DFT results

r²SCAN ΔSCF on r²SCAN+rVV10 geometries predicts that an O atom (bonded to H and O; accepting an H bond from O, donating an H bond to O) of intact adsorbed H2O2 on HfO2 (amorphous, 6.7 surface OH per nm²) (coverage 0.84 per nm²) (remark: its lab check passed, but had no case like this; one small patch, and a learned potential made the glass; less sure, as electrons probably drifted into a level that the hole pulls down) has an O 1s core-electron binding energy (CEBE) from the adsorbate-free substrate's vacuum level on a scale anchored to one measured line of 537.92 eV, a XPS chemical shift of O 1s from the substrate component of 3.57 eV and a final-state contribution to the O 1s core-level shift relative to the substrate peak of 1.19 eV.

r²SCAN ΔSCF on r²SCAN+rVV10 geometries predicts that a surface O atom (bonded to H and Si, and to Ti of the adsorbate; donating an H bond to O; level with the adsorbate-free surface's top heavy atom) beside intact adsorbed TiBr4 on α-cristobalite SiO2(101) with 4.9 single silanols per nm² (coverage 0.61 per nm²) (remark: its lab check passed, but had no case like this) has an O 1s core-electron binding energy (CEBE) from the adsorbate-free substrate's vacuum level on a scale anchored to one measured line of 538.91 eV, a XPS chemical shift of O 1s from the substrate component of 0.94 eV, an initial-state term of ΔEB(O 1s) relative to the substrate line of 1.05 eV and a final-state contribution to the O 1s core-level shift relative to the substrate peak of -0.11 eV.

r²SCAN ΔSCF on r²SCAN+rVV10 geometries gives an O atom (in C2F3O2; bonded to C, and to Al of the surface) of the adsorbed product of the step OH* + CF3COOH → O2CCF3* + H2O on hydroxyl-covered (0001) face of alpha-Al2O3 bearing 15.3 bridged OH groups per square nanometre (coverage 0.73 per nm²) (remark: its lab check passed, but had no case like this; the product may have lower forms) an O 1s core-electron binding energy (CEBE) from the adsorbate-free substrate's vacuum level on a scale anchored to one measured line of 536.78 eV, a XPS chemical shift of O 1s from the substrate component of 2.54 eV, an initial-state term of ΔEB(O 1s) relative to the substrate line of 2.10 eV and a final-state contribution to the O 1s core-level shift relative to the substrate peak of 0.44 eV.

HSE06 ΔSCF on r²SCAN+rVV10 geometries predicts that a surface O atom (bonded to Ga, Zn and In, and to Zn of the adsorbate; 2.1 Å below the adsorbate-free surface's top heavy atom) beside the adsorbed product of the step O-ZnEt* + H2O → O-Zn(OH)* + C2H6 (earlier: ZnEt2 binds at O-H and loses Et as C2H6) on InGaZnO4 (amorphous, 6.9 surface OH per nm²) (coverage 0.86 per nm²) (remark: its lab check passed, but had no case like this; one small patch, and a learned potential made the glass; the surface is metastable, as it has a lower form; the product may have lower forms) has an O 1s core-electron binding energy (CEBE) from the adsorbate-free substrate's vacuum level on a scale anchored to one measured line of 535.02 eV and a XPS chemical shift of O 1s from the substrate component of 0.48 eV.